{"formula": "SrMg2Sb2", "sg": "I4/mmm", "xc": "hybrid DFT (HSE06)", "density [g cm⁻³]": 4.303, "⟨dNN⟩ [Å]": 3.029, "average distance from Sb to its 4 nearest neighbors [Å]": 2.869, "experiment": "SrMg2Sb2 (Al2CaSi2 type, P-3m1): density 4.2 g/cm³ (X-ray density)"}
{"formula": "Mg2CdSc6Ga3", "sg": "Cmmm", "xc": "PET-OMat-S (machine-learned potential)", "atomic volume [Å3/atom]": 20.7}
{"formula": "CdPbSSe", "sg": "No. 156", "case": "lattice fixed to that of PbHgSSe", "xc": "DFT (r2SCAN)", "⟨dNN⟩ [Å]": 2.634, "average distance from the Cd site to its 4 nearest neighbors [Å]": 2.645}
{"formula": "L12 Ni3Ti", "sg": "No. 221", "xc": "PBEsol+DMFT", "largest screened d-shell local moment in the paramagnetic phase [μB]": 0.074, "maximum instantaneous local moment of a d shell [μB]": 1.612, "effective mass enhancement": 1.189}
{"formula": "molybdenum hemicarbide", "sg": "No. 164", "xc": "r2SCAN+D3(BJ)-ATM", "DOS near EF (about ±0.4 eV) [states/eV per atom]": 0.524}
{"formula": "GeTeI", "sg": "No. 2", "xc": "PET-MAD-S 1.6+D3(BJ) (machine-learned potential)", "atomic volume [Å3/atom]": 36.5}
{"formula": "ordered Sn0.375Ge0.625", "sg": "No. 115", "case": "biaxially strained by -0.75% in the (110) plane", "xc": "DFT (r2SCAN)", "lowest Γ-point phonon frequency excluding acoustic modes (imaginary reported as negative) [cm⁻¹]": 51.95}
{"formula": "MnMo2Ta", "sg": "No. 71", "xc": "TM", "DOS near EF (about ±0.2 eV) [states/eV per atom]": 0.634, "mean carrier speed at the Fermi energy [10⁵ m/s]": 5.507}
{"formula": "In4N2S2Se", "sg": "C2/m", "xc": "DFT-PBEsol", "E_f [eV atom⁻¹]": -0.15}
{"formula": "MgHfZn", "sg": "P4/nmm", "xc": "BLYP", "lowest Γ-point phonon frequency excluding acoustic modes (imaginary reported as negative) [cm⁻¹]": 83.03}
{"formula": "Al4In2P3Sb3", "sg": "No. 156", "xc": "DFT (r2SCAN)", "remark": "without LO-TO splitting", "top zone-centre optical mode [cm⁻¹]": 443}
{"formula": "TaPdIn", "sg": "Cmcm", "xc": "DFT-PBEsol", "lowest Γ-point phonon frequency excluding acoustic modes (imaginary reported as negative) [cm⁻¹]": 96.06, "electron-phonon coupling constant λ": 0.310, "electronic mean free path at T = 300 K [nm]": 6.445}
{"formula": "ErRbK2I6", "sg": "No. 146", "xc": "r2SCAN0", "maximum local spin moment [μB]": 3.018}
{"formula": "PdNiO2", "sg": "R-3m", "case": "+1% biaxial strain in the (0001) plane, other dimensions held", "xc": "DFT-PBEsol", "remark": "without LO-TO splitting", "top zone-centre optical mode [cm⁻¹]": 611}
{"formula": "A15 Ta3Ge", "sg": "No. 223", "xc": "DFT (r2SCAN)", "E_f [eV atom⁻¹]": -0.19}
{"formula": "ZrTi3S8", "sg": "R-3m", "case": "at 6 GPa", "xc": "HISS", "atomic volume [Å3/atom]": 18.8}